Simulation summary

Au3Cu2 (P-3m1), +1.2% [11-20] uniaxial strain; BEEF-vdW; D(E) averaged from about 0.2 eV below to about 0.2 eV above E_F: 0.326 states/eV per atom; σ_uniaxial (tensile > 0): 0.033 GPa
Pd5Ag (C2/m), (001) in-plane biaxial strain of +1%; r2SCAN-L; D(E) averaged from about 0.2 eV below to about 0.2 eV above E_F: 1.703 states/eV per atom
La2NBi (P4/nmm); optPBE-vdW; D(E) averaged from about 0.2 eV below to about 0.2 eV above E_F: 0.111 states/eV per atom
Fe7InN2 (P4/mmm); SCAN; D(E) averaged from about 0.2 eV below to about 0.2 eV above E_F: 0.622 states/eV per atom; electron spin polarization in an energy window around E_F: -70.01 %; highest spin moment of any atom: 2.969 μ_B
CaP2S4 (I4/m), with the lattice vectors of CaB2S4; PBEsol+D3; D(E) averaged from about 0.2 eV below to about 0.2 eV above E_F: 0.330 states/eV per atom
ordered ZrTe0.5Se0.5 (P-6m2); HSE06; D(E) averaged from about 0.2 eV below to about 0.2 eV above E_F: 0.263 states/eV per atom; mean magnitude of the group velocity on the Fermi surface: 4.606 10⁵ m/s
Au4InSn2Sb (I4/mmm); r²SCAN; D(E) averaged from about 0.2 eV below to about 0.2 eV above E_F: 0.409 states/eV per atom
Co3Pt3Cu (Cm), shear strain of +2.25% between the [001] and [010] directions; r²SCAN; D(E) averaged from about 0.2 eV below to about 0.2 eV above E_F: 0.720 states/eV per atom; electron spin polarization in an energy window around E_F: -59.38 %; highest spin moment of any atom: 2.085 μ_B
FeRu2Ga (Fm-3m), pressurized to 6 GPa; r²SCAN; D(E) averaged from about 0.2 eV below to about 0.2 eV above E_F: 0.776 states/eV per atom; mean magnitude of the group velocity on the Fermi surface: 3.390 10⁵ m/s; electron spin polarization in an energy window around E_F: 65.52 %; G_VRH: 125.6 GPa; aggregate Young's modulus Y (VRH): 325.7 GPa; c11: 377.1 GPa
IrRu3 (Pm-3m); LDA; D(E) averaged from about 0.2 eV below to about 0.2 eV above E_F: 0.879 states/eV per atom; mean magnitude of the group velocity on the Fermi surface: 6.615 10⁵ m/s
A15 Cr3Ir, (001) in-plane biaxial strain of +3%; LDA; D(E) averaged from about 0.2 eV below to about 0.2 eV above E_F: 1.571 states/eV per atom
V5Se2S2 (C2/m); r²SCAN; D(E) averaged from about 0.2 eV below to about 0.2 eV above E_F: 0.646 states/eV per atom